At the PET-OMAD-S (machine-learned potential) level, rhombohedral CsTlBr2 [#166] shows a C44 of 12.20 GPa, a polycrystalline Poisson's ratio ν (Hill average) of 0.331, a polycrystalline longitudinal sound velocity of 2.239 km s⁻¹, a shear sound speed (polycrystalline) of 1.126 km s⁻¹ and an elastic Debye temperature θD of 109.6 K.
According to PET-OMat-S (machine-learned potential), trigonal Mg2LaS3 [#164] has a polycrystalline shear modulus in the Voigt-Reuss-Hill approximation of 39.03 GPa, a polycrystalline Young's modulus (Hill) of 99.14 GPa, a C11 of 117.9 GPa, a C12 of 44.57 GPa, a C13 of 50.49 GPa and a C33 of 120.3 GPa.
At the DFT (r2SCAN) level, tetragonal Ti2Ge [#140] shows a formation energy of -0.62 eV/atom.
At the HISS level, trigonal Ga2NAs [#156] (+0.5% equibiaxial strain in (0001)) shows a volume of 16.5 A^3/atom.
At the DFT (PBEsol) level, hexagonal IrRuGe [#189] (remark: without LO-TO splitting) shows a highest Γ-point phonon frequency of 304 cm^-1.
According to DFT (r2SCAN), monoclinic Fe2CoPt3 [#10] has a volume of 13.8 A^3/atom.
At the r²SCAN+D3(BJ) level, monoclinic SnWMoS6 [#8] shows a lattice parameter along the a axis of 15.82 Å, a cell parameter along the b axis of 3.292 Å, a c-axis lattice parameter of 7.189 Å, a density ρ of 5.548 g cm⁻³, a nearest-neighbor distance averaged over all atoms of 2.433 Å and a β angle of the conventional unit cell of 109.2 deg.
At the PET-OMAD-S (machine-learned potential) level, tetragonal TiRuAuSn [#119] shows a min. optical phonon freq. at Γ (imag. as negative) of 86.37 cm^-1.